Calculated properties

Formula; Symmetry; Functional; Remark; Result
Al1 Mn4 V3; No. 47; r²SCAN; -; "maximum local magnetic moment 3.00 μ_B; magnetization 0.44 T; magnitude of the spin polarisation P at the Fermi energy 58 %"
Al1 Te1 Y2; No. 166; r²SCAN; -; net magnetic moment μ 0.0 μ_B/atom
As1 Na1 Zn1 (001); No. 129; r²SCAN; on (001), next to As; "activation barrier Ea for dissociative adsorption of H2(g) calculated with the r2SCAN functional 3.005 eV; H2 dissociated-state energy with the fragments next to each other (r2SCAN meta-GGA) 1.78 eV; DFT-r2SCAN transition-state energy for bond cleavage in H2 3.01 eV"
diphosphorus triselenide (P2Se3); No. 14; r2SCAN+rVV10; -; ΔHf -0.1 eV/atom
B4 Ba7 S13; No. 15; r2SCAN+rVV10; -; "shear modulus 21 GPa; modulus of elasticity 54 GPa"
In31 Nb1 Se32 Te16 (001); No. 8; r2SCAN+rVV10; -; surface formation energy 0.5 J/m2
Cs1 Mg1 Tb1 Te3; No. 63; the study of doping limits (r2SCAN+rVV10, against HSE06's band edges); -; "upper limit of the Fermi level under n-type doping, measured down from the CBM -0.13 eV; p-type pinning energy relative to the VBM 0.00 eV; max(n-type doping limit below CBM, p-type doping limit above VBM) 0.00 eV"
Ca3 Ir1 Zn2 (102); No. 62; GGA-PBEsol; -; surface formation energy 0.7 J/m2